Computed values

We ran TASK on r2SCAN geometries on In-doped Si3Ge (P-4m2, 6.25% of Ge sites substituted, 7.5×10²⁰ cm⁻³) (long-range-ordered alloy, regularly spaced neutral dopants, constrained to the pristine r2SCAN cell, no SO coupling) (remark: the same calculation in HSE06 missed its lab check) and found that its rigid-band m*_opt of the dopant-free host at matched hole concentration is 0.315 m₀ and its bare plasma energy for the same number of holes in the rigid bands of the undoped host is 1.82 eV.
We ran r2SCAN ΔSCF on r2SCAN+rVV10 geometries on an N atom (bonded to 2 C and Hf; one of 3 alike) of gaseous (cyclopentadienyl)tris(dimethylamido)hafnium (HfCp(NMe2)3) (free gas-phase molecule) (remark: its lab check passed, but lacked some of these elements) and found that its nitrogen 1s ionisation energy referred to the vacuum level and calibrated against one measured line is 402.94 eV, its N 1s XPS peak shift in binding energy, referenced to N with 3 bonded H neighbours in NH3 vapour is -2.58 eV, its initial-state contribution to the N 1s core-level shift relative to N bonded to 3 H in gas-phase NH3 is -0.31 eV and its final-state contribution to the N 1s core-level shift relative to N bonded to 3 H in gas-phase NH3 is -2.27 eV.
We ran r2SCAN+rVV10 on an adsorbed Fe monomer on fully H-capped Si(111) (one H per topmost Si) (remark: this method missed its lab check on metal adatoms; one such structure, met by chance) and found that its adsorption energy from the free atom, once it has entered or rearranged the surface is -3.206 eV.
When an O atom (bonded to 1 In and 3 Zn; to 2 In and 3 Zn without the defect; 3.66 Å from the defect) at an O vacancy (charge +2; the missing O was bonded to 1 In, 1 Ga and 1 Zn; nearest metals Ga at 2.0 Å, Zn at 2.1 Å, In at 2.3 Å, Ga at 2.6 Å and Ga at 3.3 Å) in low-density a-InGaZnO4 (ρ = 5.53 g/cm³) is calculated with LAK on r2SCAN geometries (remark: such values missed their lab check; a learned potential made the glass; includes a lasting rearrangement of the glass), the ¹⁷O quadrupolar coupling constant C_Q is -3.68 MHz.
When a silicon dangling bond back-bonded to three silicon atoms near the interface of SiO2 with Si(001) (0.7 Å into the Si from interface 2, total charge +1, reaction: Si-H + H in a bond of the channel → bare Si + H2) is calculated with HISS + transition-state theory with a kT/h prefactor (remark: one path at one site in one model; an end point may not be fully relaxed; the reactants have a lower arrangement; the same calculation in HSE06 missed its lab check), the log10 kf (kf in s⁻¹, ZPE-corrected) at 125 °C is 3.7 and the log10 kf (kf in s⁻¹, ZPE-corrected) at 400 °C is 7.7.
When the gas-phase reaction RuO4 + Si(OOH)(OSiH3)3 → RuO3(OOSi(OSiH3)3)(OH) (second reactant: a molecular model of a hydroperoxide; surface modeled: silica) is calculated with transition-state theory with Eckart tunneling on r2SCAN-D4//ωB97X-D3(BJ) (remark: not checked against measurements), the log₁₀ of the second-order rate constant (cm³ molecule⁻¹ s⁻¹) in the infinite-pressure limit at 100 °C is -24.6, the log₁₀ of the second-order rate constant (cm³ molecule⁻¹ s⁻¹) in the infinite-pressure limit at 200 °C is -22.8, the log₁₀ of the second-order rate constant (cm³ molecule⁻¹ s⁻¹) in the infinite-pressure limit at 300 °C is -21.5 and the log₁₀ of the second-order rate constant (cm³ molecule⁻¹ s⁻¹) in the infinite-pressure limit at 400 °C is -20.6.
We ran HISS on a Cd atom occupying an Al lattice site in sapphire (aluminum oxide) (net spin moment: 2 μB for charge +1, 1 μB for charge 0) (remark: this method missed its lab check) and found that its trap level Et − Ev (+/0) is 1.17 eV and its donor ionization energy (+/0) is 8.27 eV.
We ran ωB97M-V//ωB97X-D3(BJ) on the gas-phase dissociative electron attachment e⁻ + BBr2(SH) → BBr2⁻ + SH (remark: not checked against measurements) and found that its thermochemical threshold at 0 K is 2.84 eV.
When SrGe2 (strontium digermanide) [No. 164] (geometry optimized at the r²SCAN level) is calculated with PBEsol + Boltzmann transport with a constant relaxation time (remark: the same calculation in r2SCAN missed its lab check on Hall coefficients for a constant mean free path; the mean Hall coefficient's sign depends on the scattering that is assumed; so anisotropic that a polycrystal's value can lie far from the mean), the weak-field ordinary Hall coefficient at 295 K with the magnetic field along the a axis is 28.0 ×10⁻¹⁰ m³/C, the low-field ordinary Hall coefficient RH at 295 K for B ∥ c is 11.3 ×10⁻¹⁰ m³/C and the orientationally averaged weak-field ordinary Hall coefficient at 295 K is 22.4 ×10⁻¹⁰ m³/C.
We ran ωB97X-D3(BJ) on gaseous WF2Cl⁺ (triplet, cation of: chlorodifluorotungsten) (remark: a ground state's spin is unsure) and found that its zero-point vibrational energy is 0.153 eV.
We ran B3LYP-D4/C-PCM on the intermediate in the aqueous cleavage of the Si-O bond of Si(OH)2F-OSi(OH)3 (a cluster model of SiO2) by F⁻ with NH4⁺ (3 further explicit waters, etchant at 1 mol/L, its parts already together, associative path; at this point: adduct) and found that its d(Si–O) for the bond to the leaving group is 1.650 angstrom.
When an O atom (bonded to 2 Ga and 1 Zn at 1.81 to 2.01 Å) in amorphous InGaZnO_x (In/Ga/Zn molar ratio 2/1/2) (pristine structure from quench run 1) is calculated with r2SCAN with semicore states (remark: such values missed their lab check; a learned potential made the glass), the ¹⁷O quadrupolar coupling constant C_Q is -4.86 MHz.
When C on O's site next to Ta on Zr's site in monoclinic ZrO2 [P21/c] (charge -1, at a 4-fold site of O, C1 symmetry, local vibrational mode: the only one, mainly a stretch of Ta-C) is calculated with RPBE at r2SCAN's lattice (remark: its lab check passed, but had no case like this), the mode frequency (harmonic) is 873 cm-1.
When Sc-doped tetragonal (P42/nmc) Hf0.5Zr0.5O2 with Sc on 6.25% of cation sites and compensating vacancies on 1.56% of O sites (Hf15Zr15Sc2O63 SQS supercell, one configuration, matched to the polar phase's (111) plane at -2% biaxial strain, own lowest-energy orientation) is calculated with DFT (PBEsol) (remark: the same calculation in r2SCAN+rVV10 missed its lab check; the tetragonal cell is distorted, and is tetragonal only on average), the direction-averaged clamped-strain static permittivity is 38.4, the zero-frequency out-of-plane permittivity, strain-clamped, with the fourfold axis roughly 55° from the film normal is 35.7, the smallest principal component of the clamped static dielectric tensor is 19.9, the intermediate principal clamped static permittivity ε^S is 39.6 and the largest principal static dielectric constant at fixed strain is 55.7.
When the 90 O atoms in amorphous InGaZnO_x (In/Ga/Zn molar ratio 1/1/2) (pristine structure from quench run 4) is calculated with r2SCAN meta-GGA (remark: not checked against measurements; a learned potential made the glass), the mean initial-state O 1s core-level shift (CLS) of the 6 sites with 2 Ga and 1 Zn nearest neighbours, relative to the mean binding energy of all O sites is 0.03 eV, the mean initial-state O 1s core-level shift (CLS) of the 8 sites with 1 Ga and 2 Zn nearest neighbours, relative to the mean binding energy of all O sites is -0.24 eV, the mean initial-state O 1s core-level shift (CLS) of the 6 sites with 1 Ga and 3 Zn nearest neighbours, relative to the mean binding energy of all O sites is -0.02 eV, the mean initial-state O 1s core-level shift (CLS) of the 4 sites with 2 In and 1 Ga nearest neighbours, relative to the mean binding energy of all O sites is -0.07 eV, the mean initial-state O 1s core-level shift (CLS) of the 11 sites with 2 In and 2 Zn nearest neighbours, relative to the mean binding energy of all O sites is 0.08 eV and the mean initial-state O 1s core-level shift (CLS) of the 5 sites with 3 In and 1 Zn nearest neighbours, relative to the mean binding energy of all O sites is 0.22 eV.
We ran r2SCAN+rVV10 on a SrRuO3/t-BaTiO3 (P4mm)/SrRuO3 (001) junction with RuO2-terminated electrodes at zero bias (short circuit) (17 cation planes thick, ending in BaO, cubic perovskite SrRuO3 strained to fit the film, abrupt single-domain model, with Pb in place of all the outermost cations at its top interface, polarized away from the top interface) (remark: the same calculation in HSE06 missed its lab check; a band edge is near the Fermi level in r2SCAN+rVV10, so carriers may spill into the film) and found that its electron SBH at the interface on the tail side of the polarization vector is 0.93 eV, its electron barrier height for polarization directed toward the interface is 0.25 eV, its p-type SBH (polarization away from the interface) is 1.28 eV and its hole barrier height for polarization directed toward the interface is 1.96 eV.